Computed values

[DFT (PBEsol)] MnNi5 (P4/mmm) (remark: not the ground state): energy of formation = 0.01 eV/atom
[hybrid DFT (HSE06)] MgZn4S3Te2 (Imm2): energy of formation = -0.87 eV/atom
[MS0] TaV3Mo4 (Pmmm): energy of formation = -0.15 eV/atom
[optB88-vdW] TiTaRuAl5 (P4/mmm) (remark: doubtful: it includes the strain energy of another functional's geometry): energy of formation = -0.30 eV/atom
[DFT (PBEsol)] Mo3Zn (Pm-3n): energy of formation = 0.02 eV/atom
[rVV10] Bi3S3O2 (I4/mmm): energy of formation = -0.88 eV/atom
[AM05] Hf2RuCu (Fm-3m): energy of formation = -0.38 eV/atom
[SCAN+rVV10] Pb7Se4Te3 (R3m) (remark: doubtful: it includes the strain energy of another functional's geometry): energy of formation = -0.47 eV/atom